Simulation summary

Task: estimate the DFT (PBEsol) result for Al/Ta co-substituted ZrO2 (monoclinic, P21/c) with cation fractions of 6.25% and 6.25%, respectively (unstressed, disorder represented by a single Zr28Al2Ta2O64 quasirandom cell) (remark: not checked against measurements).
Answer: energy relative to the polar Pca21 phase -51.9 meV per formula unit